Calculated properties

* monoclinic HfO$_2$, Rh interstitial, charge 0, spin 1/2, about C1 symmetry, nucleus: O with 3 Hf at 2.10 to 2.14 Å and 1 Rh at 2.22 Å, 2.22 Å from the atom with the most spin: DD-PBE0 on HSE06 geometries (remark: this charge is never the stable one; the sign means little, as η is near 1) quadrupolar coupling constant χ of oxygen-17 2.48 MHz